Q: What does r2SCAN give for CaIr6Ga12 [R-3m]?
A: The g(EF) is 0.30 per eV per atom.

Q: What does r2SCAN give for C1 Cr1 Fe1 Sc2 Si2 [Cm]?
A: The g(EF) is 0.42 per eV per atom.